Calculated properties

We ran r²SCAN+rVV10 on the band of the O-H stretch of hydrogen-bonded OH bonded to Si (the lower in wavenumber of 2 such; one mode per cell) at the reacting site after the step O-H* + Hf(OiPr)4 → O-Hf(OiPr)3* + iPrOH on hydroxylated α-cristobalite SiO2(101) (single silanols, 4.9 OH/nm²) (1.6 nm² cell) (remark: such values missed their lab check in r2SCAN+rVV10; the product may have lower forms; rough for a hydrogen-bonded group) and found that its ν_anh (Morse estimate) is 2949 cm⁻¹.
We ran r²SCAN+rVV10 on the band of the symmetric N-H stretch of weakly hydrogen-bonded NH2 bonded to Si (3 modes per cell) at the reacting site before the step N-H* + Si(nPr)(OMe)3 → N-Si(nPr)(OMe)2* + MeOH on β-Si3N4(0001) with surface densities of 6.0 nm⁻² for NH2 and 6.0 nm⁻² for NH (1.5 nm² cell) (remark: such values missed their lab check in r2SCAN+rVV10; rough for a hydrogen-bonded group) and found that its ν_anh (Morse estimate) is 3339 cm⁻¹.
When the band of the O-H stretch of hydrogen-bonded OH bonded to two Al (the higher in wavenumber of 2 such; one mode per cell) at the reacting site after the step O-SiMe3* + ZnEt2 → O-ZnEt* + SiMe3Et (earlier: SiMe3(NMe2) binds at O-H and loses NMe2 as HNMe2) on hydroxylated α-Al2O3(0001) slab bearing 15.3 bridging OH per square nanometer of surface (1.4 nm² cell) is calculated with r²SCAN+rVV10 (remark: such values missed their lab check in r2SCAN+rVV10; the product may have lower forms; rough for a hydrogen-bonded group), the ν_anh (Morse estimate) is 3548 cm⁻¹.
We ran r²SCAN+rVV10 on the band of the S-H stretch of weakly hydrogen-bonded SH2 bonded to Zn (the higher in wavenumber of 2 such; one mode per cell) at the reacting site before the step S-H* + MoO2Cl2 → S-MoO2Cl* + HCl on sphalerite-type ZnS(110) with a 2:1 mix of molecular and dissociated (SH + H) H2S, totaling one molecule per surface Zn (1.2 nm² cell) (remark: rough for a hydrogen-bonded group) and found that its ν_anh (Morse estimate) is 2233 cm⁻¹.
When the band of the O-H stretch of weakly hydrogen-bonded OH bonded to three La (one mode per cell) at the reacting site after the step O-H* + O-HfCl3* → (O)2HfCl2* + HCl (earlier: HfCl4 binds at O-H and loses Cl as HCl) on hexagonal La2O3(0001) hydroxylated to 10.0 OH groups per nm² (1.2 nm² cell) is calculated with r²SCAN+rVV10 (remark: such values missed their lab check in r2SCAN+rVV10; one of several forms of this termination; the product may have lower forms; rough for a hydrogen-bonded group), the ν_anh (Morse estimate) is 3590 cm⁻¹.